DFT results

Task: estimate the r2SCAN result for Sn substituting for Si at the ScSi(010)/Si(001) interface (0.42×10¹⁴ per cm²) (remark: the Fermi level reaches a band edge; an idealized interface; this method failed its lab check).
Answer: ΔΦ_Bn (doped − undoped) 0.00 eV

Q: What does r2SCAN give for Se substituting for Ge at the TiGe₂(010)/Ge(001) interface (1.24×10¹⁴ per cm²) (remark: the Fermi level reaches a band edge; an idealized interface; this method failed its lab check)?
A: The ΔΦ_Bn (doped − undoped) is 0.02 eV.

Q: What does HSE06 give for Zn in place of Ga at the interface of NiAl(001) on GaAs(001) (1.56×10¹⁴ per cm²) (remark: a nearly equal site gives another shift; a coarse k-mesh; a lone dopant may differ; an idealized interface; the same calculation in r2SCAN failed its lab check on Si and Ge)?
A: The ΔΦ_Bn (doped − undoped) is 0.05 eV.

Q: What does HSE06 give for Sb substituting for Si at the ZrSi(001)/Si(111) interface (1.95×10¹⁴ per cm²) (remark: the Fermi level reaches a band edge; an idealized interface; the same calculation in r2SCAN failed its lab check)?
A: The ΔΦ_Bn (doped − undoped) is -0.26 eV.

Q: What does HSE06 give for hydrogen at an interfacial interstitial position in the NiSi(100)/Si(111) contact (1.3×10¹⁴ per cm²) (remark: an idealized interface; the same calculation in r2SCAN failed its lab check)?
A: The ΔΦ_Bn (doped − undoped) is 0.00 eV.

Q: What does r2SCAN give for Sn in place of Si at the interface of CoSi2(001) on Si(001), with half a plane of Co (1.69×10¹⁴ per cm²) (remark: an idealized interface; this method failed its lab check)?
A: The ΔΦ_Bn (doped − undoped) is -0.04 eV.

Q: What does r2SCAN give for an interstitial H atom at the interface between C54-TiSi₂(311) and the Si(111) substrate (1.3×10¹⁴ per cm²) (remark: an idealized interface; this method failed its lab check)?
A: The ΔΦ_Bn (doped − undoped) is -0.03 eV.

Task: estimate the r2SCAN result for Te in place of Si at the interface of C49-TiSi2(131) on Si(111) (0.65×10¹⁴ per cm²) (remark: an idealized interface; this method failed its lab check).
Answer: ΔΦ_Bn (doped − undoped) -0.17 eV

Q: What does r2SCAN give for S in place of Si at the interface of C49-TiSi2(010) on Si(001) (0.84×10¹⁴ per cm²) (remark: a nearly equal site gives another shift; an idealized interface; this method failed its lab check)?
A: The ΔΦ_Bn (doped − undoped) is 0.01 eV.

Q: What does HSE06 give for B in place of Si at the interface of TiN(111) on 4H-SiC(0001) (3.05×10¹⁴ per cm²) (remark: an idealized interface; the same calculation in r2SCAN failed its lab check on Si and Ge)?
A: The ΔΦ_Bn (doped − undoped) is 1.06 eV.

Task: estimate the HSE06 result for Sb substituting for Si at the type-A CoSi₂(111)/Si(111) interface (1.95×10¹⁴ per cm²) (remark: an idealized interface; the same calculation in r2SCAN failed its lab check).
Answer: ΔΦ_Bn (doped − undoped) -0.11 eV

Q: What does r2SCAN give for Bi_Ge at the NiGe(001)/Ge(001) interface (1.03×10¹⁴ per cm²) (remark: the Fermi level reaches a band edge; an idealized interface; this method failed its lab check)?
A: The ΔΦ_Bn (doped − undoped) is -0.01 eV.